PBEsol predicts that Cd$_5$BeS$_3$Te$_3$ (space group Cm) has an onset of strong absorption (10 per μm) of 2.484 eV, a reflectance at 589 nm of 26.99 %, a refractive index at 589 nm of 3.138, an extinction coefficient at 589 nm of 0.265, a refractive index at 193 nm of 1.677 and an extinction coefficient at 193 nm of 2.184.

r2SCAN predicts that TiSe2O6 (space group P21/c) has an onset of strong absorption (10 per μm) of 3.260 eV, a reflectance at 589 nm of 15.25 %, a refractive index at 589 nm of 2.281, an extinction coefficient at 589 nm of 0.000, a refractive index at 193 nm of 1.950 and an extinction coefficient at 193 nm of 1.175.

r²SCANh gives Al$_3$Ga$_3$PAs$_5$ (space group R3) an onset of strong absorption (10 per μm) of 3.177 eV, a reflectance at 589 nm of 28.04 %, a refractive index at 589 nm of 3.250, an extinction coefficient at 589 nm of 0.051, a refractive index at 193 nm of 1.966 and an extinction coefficient at 193 nm of 3.057.

rev-vdW-DF2 predicts that SnPtS$_4$ (space group C2/m) has an onset of strong absorption (10 per μm) of 1.606 eV, a reflectance at 589 nm of 40.21 %, a refractive index at 589 nm of 3.992, an extinction coefficient at 589 nm of 1.336, a refractive index at 193 nm of 1.951 and an extinction coefficient at 193 nm of 1.990.

HSE06 gives Rb$_2$Al$_2$Se$_3$S (space group P1) an onset of strong absorption (10 per μm) of 4.928 eV, a reflectance at 589 nm of 10.90 %, a refractive index at 589 nm of 1.986, an extinction coefficient at 589 nm of 0.000, a refractive index at 193 nm of 2.609 and an extinction coefficient at 193 nm of 1.113.

PBEsol predicts that arsenopyrite-type rhodium diphosphide (space group P2$_1$/c) has an onset of strong absorption (10 per μm) of 1.277 eV, a reflectance at 589 nm of 48.34 %, a refractive index at 589 nm of 5.092, an extinction coefficient at 589 nm of 1.521, a refractive index at 193 nm of 1.709 and an extinction coefficient at 193 nm of 2.299.

LAK predicts that SnGeO3 (space group R-3) has an onset of strong absorption (10 per μm) of 3.567 eV, a reflectance at 589 nm of 13.00 %, a refractive index at 589 nm of 2.127, an extinction coefficient at 589 nm of 0.000, a refractive index at 193 nm of 1.756 and an extinction coefficient at 193 nm of 0.720.

HSE06 gives Mg2AgGaSe3S (space group Cm) an onset of strong absorption (10 per μm) of 3.769 eV, a reflectance at 589 nm of 16.30 %, a refractive index at 589 nm of 2.354, an extinction coefficient at 589 nm of 0.000, a refractive index at 193 nm of 2.709 and an extinction coefficient at 193 nm of 1.360.

mBJ gives hexagonal-diamond germanium an onset of strong absorption (10 per μm) of 2.075 eV, a reflectance at 589 nm of 41.52 %, a refractive index at 589 nm of 4.564, an extinction coefficient at 589 nm of 0.511, a refractive index at 193 nm of 0.932 and an extinction coefficient at 193 nm of 2.619. Experiment gives Ge (Fd-3m) a refractive index of 4.05 (at 3000 nm, 293 K).

PBEsol predicts that BiSb3O2S4 (space group Cm) has an onset of strong absorption (10 per μm) of 1.675 eV, a reflectance at 589 nm of 45.06 %, a refractive index at 589 nm of 4.515, an extinction coefficient at 589 nm of 1.567, a refractive index at 193 nm of 1.269 and an extinction coefficient at 193 nm of 1.867.

WC predicts that Mg$_2$Ga$_2$AlVS$_6$Se$_2$ (space group Cm) has an onset of strong absorption (10 per μm) of 2.522 eV, a reflectance at 589 nm of 23.53 %, a refractive index at 589 nm of 2.882, an extinction coefficient at 589 nm of 0.079, a refractive index at 193 nm of 2.140 and an extinction coefficient at 193 nm of 1.754.

PBEsol predicts that MgZn$_3$Cd$_2$S$_4$Se$_2$ (space group P1) has an onset of strong absorption (10 per μm) of 3.237 eV, a reflectance at 589 nm of 22.15 %, a refractive index at 589 nm of 2.750, an extinction coefficient at 589 nm of 0.258, a refractive index at 193 nm of 2.339 and an extinction coefficient at 193 nm of 1.925.

PBEsol gives Al$_4$Ga$_2$AsP$_5$ (space group P1) an onset of strong absorption (10 per μm) of 2.778 eV, a reflectance at 589 nm of 32.28 %, a refractive index at 589 nm of 3.631, an extinction coefficient at 589 nm of 0.003, a refractive index at 193 nm of 1.193 and an extinction coefficient at 193 nm of 2.727.

LDA predicts that Sr$_4$SnS$_5$ (space group I4/m) has an onset of strong absorption (10 per μm) of 1.646 eV, a refractive index at 193 nm of 1.929 and an extinction coefficient at 193 nm of 1.480.

r2SCAN gives Li$_2$AgVS$_3$Se (space group Cm) an onset of strong absorption (10 per μm) of 2.029 eV, a reflectance at 589 nm of 23.11 %, a refractive index at 589 nm of 2.702, an extinction coefficient at 589 nm of 0.592, a refractive index at 193 nm of 1.651 and an extinction coefficient at 193 nm of 0.487.

PBEsol gives BaAu$_2$GeS$_2$Se$_2$ (space group P2$_1$2$_1$2) an onset of strong absorption (10 per μm) of 2.039 eV, a reflectance at 589 nm of 33.49 %, a refractive index at 589 nm of 3.642, an extinction coefficient at 589 nm of 0.596, a refractive index at 193 nm of 1.812 and an extinction coefficient at 193 nm of 1.987.

r2SCAN predicts that Ca2Pb4Se3S3 (space group Pmmm) has an onset of strong absorption (10 per μm) of 2.297 eV, a reflectance at 589 nm of 35.02 %, a refractive index at 589 nm of 3.878, an extinction coefficient at 589 nm of 0.282, a refractive index at 193 nm of 1.333 and an extinction coefficient at 193 nm of 2.103.

M06-SX gives magnesium telluride (space group Fm-3m) an onset of strong absorption (10 per μm) of 3.301 eV, a reflectance at 589 nm of 24.35 %, a refractive index at 589 nm of 2.948, an extinction coefficient at 589 nm of 0.000, a refractive index at 193 nm of 2.117 and an extinction coefficient at 193 nm of 2.887.

PBEsol gives LaScO$_4$ (space group Cm) an onset of strong absorption (10 per μm) of 3.788 eV, a reflectance at 589 nm of 16.34 %, a refractive index at 589 nm of 2.357, an extinction coefficient at 589 nm of 0.000, a refractive index at 193 nm of 2.371 and an extinction coefficient at 193 nm of 1.434.

r²SCANh gives ScInCr$_2$O$_8$ (space group P-3m1) an onset of strong absorption (10 per μm) of 3.078 eV, a reflectance at 589 nm of 16.63 %, a refractive index at 589 nm of 2.377, an extinction coefficient at 589 nm of 0.000, a refractive index at 193 nm of 2.101 and an extinction coefficient at 193 nm of 1.568.

PBEsol predicts that Cs2LiSb (space group Cmcm) has an onset of strong absorption (10 per μm) of 1.709 eV, a reflectance at 589 nm of 37.56 %, a refractive index at 589 nm of 3.409, an extinction coefficient at 589 nm of 1.549, a refractive index at 193 nm of 0.992 and an extinction coefficient at 193 nm of 0.878.

PBEsol predicts that substitutional technetium on the rhenium site in Li$_5$ReN$_4$ (space group Pmmn) (1 in 4) has an onset of strong absorption (10 per μm) of 3.000 eV, a reflectance at 589 nm of 20.95 %, a refractive index at 589 nm of 2.688, an extinction coefficient at 589 nm of 0.000, a refractive index at 193 nm of 2.265 and an extinction coefficient at 193 nm of 1.321.

r2SCAN predicts that Na3AsS4 (space group Pmn21) has an onset of strong absorption (10 per μm) of 3.336 eV, a reflectance at 589 nm of 12.11 %, a refractive index at 589 nm of 2.067, an extinction coefficient at 589 nm of 0.000 and a refractive index at 193 nm of 2.325.

MS2 predicts that Sb$_4$SiS$_8$ (space group F-43m) has an onset of strong absorption (10 per μm) of 2.099 eV, a reflectance at 589 nm of 35.38 %, a refractive index at 589 nm of 3.875, an extinction coefficient at 589 nm of 0.472, a refractive index at 193 nm of 1.262 and an extinction coefficient at 193 nm of 2.007.

SCAN+rVV10 predicts that Mg4N2HF (space group Imma) has an onset of strong absorption (10 per μm) of 4.079 eV, a reflectance at 589 nm of 13.34 %, a refractive index at 589 nm of 2.149, an extinction coefficient at 589 nm of 0.061, a refractive index at 193 nm of 1.893 and an extinction coefficient at 193 nm of 1.088.

HSE06 predicts that zinc metastannate (space group R-3c) has an onset of strong absorption (10 per μm) of 4.738 eV, a reflectance at 589 nm of 9.975 %, a refractive index at 589 nm of 1.923, an extinction coefficient at 589 nm of 0.000, a refractive index at 193 nm of 2.110 and an extinction coefficient at 193 nm of 0.292.

MS-PBEl predicts that Ga2SeSTe (space group Cc) has an onset of strong absorption (10 per μm) of 2.828 eV, a reflectance at 589 nm of 24.25 %, a refractive index at 589 nm of 2.941, an extinction coefficient at 589 nm of 0.000, a refractive index at 193 nm of 1.889 and an extinction coefficient at 193 nm of 1.969.

r2SCAN gives Sn4Ge6S2Te5Se3 (space group Pm) (remark: doubtful: so small a gap may close between the k-points) an onset of strong absorption (10 per μm) of 0.859 eV, a reflectance at 589 nm of 67.19 %, a refractive index at 589 nm of 4.590, an extinction coefficient at 589 nm of 4.972, a refractive index at 193 nm of 1.241 and an extinction coefficient at 193 nm of 1.897.

EV93 gives K$_3$AgH$_4$ (space group Imm2) an onset of strong absorption (10 per μm) of 3.055 eV, a reflectance at 589 nm of 11.51 %, a refractive index at 589 nm of 2.027, an extinction coefficient at 589 nm of 0.000, a refractive index at 193 nm of 1.322 and an extinction coefficient at 193 nm of 0.860.

HSE06 gives chalcopyrite cadmium germanium phosphide (space group I-42d) an onset of strong absorption (10 per μm) of 2.556 eV, a reflectance at 589 nm of 33.28 %, a refractive index at 589 nm of 3.721, an extinction coefficient at 589 nm of 0.144, a refractive index at 193 nm of 1.891 and an extinction coefficient at 193 nm of 2.603. In experiments on it, the refractive index is 3.15 (chalcopyrite, at 10600 nm).

HSE06 predicts that LaCuSO (space group R3m) has an onset of strong absorption (10 per μm) of 3.791 eV, a reflectance at 589 nm of 17.07 %, a refractive index at 589 nm of 2.408, an extinction coefficient at 589 nm of 0.000, a refractive index at 193 nm of 2.082 and an extinction coefficient at 193 nm of 1.174.

PBEsol predicts that HfO2 (space group Pca21) has an onset of strong absorption (10 per μm) of 4.973 eV, a reflectance at 589 nm of 16.06 %, a refractive index at 589 nm of 2.337, an extinction coefficient at 589 nm of 0.000, a refractive index at 193 nm of 2.965 and an extinction coefficient at 193 nm of 0.999. In experiments on HfO2 (phase not stated), the refractive index is 1.95 (infrared).